DFT results

underdense amorphous InGaZnO<sub>4</sub> of density 5.24 g/cm³, Ga atom (neighbours O at 1.78, 1.84, 1.87 and 1.90 Å; nearest metal In at 2.98 Å; 2.31 Å from the defect) at interstitial H (charge +1; as a hydroxyl; nearest metals Ga at 2.3 Å, Zn at 2.6 Å, Zn at 2.8 Å, Ga at 3.3 Å and In at 3.5 Å) by DFT (r2SCAN) (remark: such values missed their lab check; a learned potential made the glass) -> C_Q(⁷¹Ga) 19.5 MHz, electric field gradient asymmetry parameter 0.52